Calculated properties

learned potential, on a structure that it relaxed and DFT didn't predicts that the (0001) ScCoNi surface (R3m, rhombohedral) has a machine-learning force field (MLFF) adsorption energy ΔE_ads of N at a geometry relaxed only with the MLFF of -1.66 eV.
learned potential, on a structure that it relaxed and DFT didn't predicts that the (001) Rh5AuGa4 surface (P4/mmm, tetragonal) has a machine-learning force field (MLFF) adsorption energy ΔE_ads of N at a geometry relaxed only with the MLFF of 0.50 eV, a machine-learning force field (MLFF) adsorption energy ΔE_ads of O at a geometry relaxed only with the MLFF of 1.28 eV and a ΔΔE_ads(N − O) with both relaxation and energies from a machine-learning interatomic potential and no DFT relaxation of -0.78 eV.